monoclinic NbAs2 in No. 12, C2/m starting geometry / PBEsol (remark: doubtful: it includes the strain energy of another functional's geometry) / E_form -0.54 eV atom⁻¹
MoIrSi in F-43m / PET-OMat-S (machine-learned potential) / E_form -0.27 eV atom⁻¹
hexagonal CsCaBr3 in No. 194 / PBE (remark: doubtful: it includes the strain energy of another functional's geometry) / E_form -2.08 eV atom⁻¹
hexagonal ordered Si0.5Ge0.5 in No. 194 / r2SCAN+rVV10 (remark: doubtful: it includes the strain energy of another functional's geometry) / E_form 0.45 eV atom⁻¹
tetragonal Rb5Mn3O6 in No. 122 / PBE+U / E_form -1.62 eV atom⁻¹
tetragonal RuNiPt2 in No. 123 / LAK / E_form 0.06 eV atom⁻¹
ordered Ge0.25Sn0.75O, atomically thin sheet / SCAN (remark: doubtful: it includes the strain energy of another functional's geometry) / E_form -1.25 eV atom⁻¹
tetragonal PbSrZr2O6 in No. 123 / SevenNet-0 (machine-learned potential) / E_form -2.82 eV atom⁻¹
Ta2NbP3 in P-6 / PW91 (remark: doubtful: it includes the strain energy of another functional's geometry) / E_form -0.43 eV atom⁻¹
orthorhombic LiNb2O5 in No. 65 / PBE (remark: doubtful: it includes the strain energy of another functional's geometry) / E_form -2.48 eV atom⁻¹
HfMoCN in R3m / PET-OMat-S (machine-learned potential) / E_form -0.80 eV atom⁻¹
Mg6SSe5 in R3 / r2SCAN+D3(BJ) / E_form -1.51 eV atom⁻¹